compound	space group	system	method	average surface energy of the two slab faces [J m-2]	directionally averaged mean tensile surface stress f [N/m]
Hf3B4	Immm	(011) surface, ending in Hf over Hf and B and, on the other side, ending in Hf over B	DFT (r2SCAN)	3.55	2.7
AgTe2Se	I4mm	(001) surface, ending in TeSe over AgTe and, on the other side, ending in AgTe over TeSe	r²SCAN+rVV10	0.42	0.6
Zr2TiInN	P4/mmm	(110) surface, ending in TiInN over 2 Zr and, on the other side, ending in 2 Zr over TiInN	DFT (r2SCAN)	1.98	2.0
Zr2Co3Ir	R-3m	(01-12) surface, ending in 2 Co over Zr and, on the other side, ending in Zr over CoIr	DFT (r2SCAN)	2.28	1.8